Computed values

We ran LDA on a neutral Sb-on-Sn antisite (Sb_Sn) in CaSbSn2 in P4/mmm (32-atom cell, μi = μi(pure element)) (remark: doubtful: it includes the strain energy of another functional's geometry) and found that its ΔEf is -0.03 eV. When a neutral S-site vacancy (V_S) (site 3 of 6) in MoReS3Se in Cm (24-atom cell, μi = μi(pure element)) is calculated with optB88-vdW (remark: doubtful: it includes the strain energy of another functional's geometry), the ΔEf is 1.76 eV. We ran LDA on a neutral O-site vacancy (V_O) (3-fold site) in O8PbZr3 in I-42m (24-atom cell, μi = μi(pure element)) (remark: doubtful: it includes the strain energy of another functional's geometry) and found that its ΔEf is 2.60 eV. We ran r2SCAN on a neutral Ti-site vacancy (V_Ti) (site 2 of 4) in AlCuTi2 in P3m1 (32-atom cell, μi = μi(pure element)) and found that its ΔEf is 1.64 eV. When a neutral Cu-on-Bi antisite (Cu_Bi) in BaBiCuTe3 in P-1 (36-atom cell, μi = μi(pure element)) is calculated with r2SCAN, the ΔEf is 1.33 eV. When a neutral N-site vacancy (V_N) in CMoNTi in P3 (36-atom cell, μi = μi(pure element)) is calculated with optPBE-vdW (remark: doubtful: it includes the strain energy of another functional's geometry), the ΔEf is 1.98 eV. We ran SCAN on a neutral Ga-on-Sb antisite (Ga_Sb) (next to 3 Al and 1 Ga) in Al2GaSb3 in P2 (24-atom cell, μi = μi(pure element)) (remark: doubtful: it includes the strain energy of another functional's geometry) and found that its ΔEf is 1.77 eV. We ran r2SCAN on a neutral N-site vacancy (V_N) (site 2 of 6) in HfN6Ti4Zr in P3m1 (48-atom cell, μi = μi(pure element)) (remark: doubtful) and found that its ΔEf is 3.27 eV.